Calculated properties

When a La dopant on a Ba site (12-fold site) in BaGe3 (No. 139) (1-in-8 replacement) is calculated with PBEsol, the energy of substitution is -0.53 eV.
When a Cu dopant on a Zn site (next to 1 S and 3 Se) in ZnMgSSe (No. 8) (1-in-8 replacement) is calculated with LDA (remark: doubtful: it includes the strain energy of another functional's geometry), the energy of substitution is 1.82 eV.
We ran PBEsol on a P dopant on a N site in NiCN2 (nickel carbodiimide) (No. 63) (1-in-16 replacement) and found that its energy of substitution is 1.33 eV.
We ran r2SCAN on a Ni dopant on a Cu site in Al4CuCo3 (No. 10) (1-in-4 replacement) and found that its energy of substitution is -0.51 eV.
When a Hg dopant on an In site in InPtMg2Sr (No. 107) (1-in-5 replacement) is calculated with r²SCAN+SOC (remark: doubtful: it includes the strain energy of another functional's geometry), the energy of substitution is -0.31 eV.
When a Mg dopant on a Li site (site 3 of 3) in Li3TaO4 (lithium orthotantalate) (No. 13) (1-in-12 replacement) is calculated with HSE06 (remark: doubtful: it includes the strain energy of another functional's geometry), the energy of substitution is 1.55 eV.
When an Ir dopant on a Pt site (4-fold site) in Pt3FeY2Ge4 (No. 115) (1-in-12 replacement) is calculated with MACE-MPA-0 (machine-learned potential), the energy of substitution is 0.28 eV.
We ran PBEsol on a Zn dopant on a Pd site in PdZrSi (No. 62) (1-in-8 replacement) and found that its energy of substitution is 1.51 eV.